When cleavage of the NH2–Cl bond in gas-phase NH2Cl is calculated with PBE0-D3(BJ)//ωB97X-D3(BJ) (remark: not checked against measurements), the bond dissociation energy at 0 K is 2.56 eV.